Calculations on CoRhIr₂ (P4/mmm) with DFT-r2SCAN yield a ρ_calc of 17.08 g/cm3, a cohesive energy of 6.08 eV per atom and a total DOS at the Fermi energy of 0.906 per eV per atom.

Calculations on Tm₆In₂B (Fm3̄m) with DFT-PBEsol yield a ρ_calc of 9.37 g/cm3 and a total DOS at the Fermi energy of 0.53 per eV per atom.

Calculations on Na₂Tl₂SI₂ (I4/mmm) with r2SCAN+rVV10 yield a ρ_calc of 5.04 g/cm3, an energy relative to competing phases of 78 meV/atom and a cohesive energy of 2.79 eV per atom.

With r2SCAN+U, we obtain for Li₂GaMoO₄ (Cc) a ρ_calc of 5.29 g/cm3 and an energy relative to competing phases of 51 meV/atom.

With DFT-r2SCAN, we obtain for CuPdF₆ (P1̄) a ρ_calc of 4.96 g/cm3, an energy relative to competing phases of -51 meV/atom and a cohesive energy of 3.27 eV per atom.

With DFT-PBE, we obtain for Na₂MgSi (P6₃/mmc) a ρ_calc of 1.71 g/cm3 and a cohesive energy of 2.10 eV per atom.

Calculations on SrLu₄O₇ (Cm) with DFT-r2SCAN yield a ρ_calc of 9.22 g/cm3, an energy relative to competing phases of 79 meV/atom and a cohesive energy of 6.90 eV per atom.

With DFT-r2SCAN, we obtain for CsAu2F7 (C2/c) a ρ_calc of 6.08 g/cm3, an energy relative to competing phases of 43 meV/atom and a cohesive energy of 2.97 eV per atom.